DFT (PBE) run on monoclinic Ni3Fe4 (C2/m) finished: computed energy band gap = 0.00 eV
GW (G0W0 from PBE) run on GeTiO3 (Pm-3m) finished: computed energy band gap = 3.23 eV
PW91 run on tetragonal TaWC2 (P4/mmm) finished: computed energy band gap = 0.00 eV
DFT (PBE) run on CrNbS2O10 (P4), +3% uniaxial strain along [100] finished: computed energy band gap = 0.00 eV
DFT (PBE) run on CuPt-ordered GaAlAs2 (R3m) finished: computed energy band gap = 0.67 eV
mBJ run on scheelite-type AgTcO4 (I41/a), at 3 GPa finished: computed energy band gap = 1.47 eV
DFT (PBEsol) run on trigonal GaB2Al3As6 (P31m) finished: computed energy band gap = 0.53 eV
HSE06@PBE run on wurtzite GaN (P63mc), +3% biaxial strain in the (0001) plane finished: computed energy band gap = 2.48 eV [observed: unstrained GaN (hexagonal, P63mc): band gap = 3.36 eV (300 K)]
HSE06@PBE run on B1 cesium iodide, +3% equibiaxial strain in (001) finished: computed energy band gap = 4.78 eV [observed: unstrained CsI (phase not stated): band gap = 6.2 eV (Tl-activated, approximate)]
rev-vdW-DF2 run on monoclinic TaPt2Se6 (C2/m) finished: computed energy band gap = 0.00 eV
WC run on rhombohedral Y2In5N7 (R-3m) finished: computed energy band gap = 0.79 eV
PBEsol+U run on NaFeO2 (C2/m) finished: computed energy band gap = 1.25 eV
DFT (PBE) run on tetragonal Zr3HfS8 (P-4m2) finished: computed energy band gap = 0.83 eV
HSE06@PBE run on tetragonal KLaSn2O6 (P4/mmm), 7.5 GPa finished: computed energy band gap = 3.34 eV
TASK run on cubic barium titanate (Pm-3m) finished: computed energy band gap = 2.58 eV [observed: band gap = 3.41 eV (thermal gap from high-temperature equilibrium conductivity (above 600 C), conductivity minimum vs PO2)]
hybrid DFT (HSE06) run on MnBi2S4, two-dimensional (2D) nanosheet finished: computed energy band gap = 1.82 eV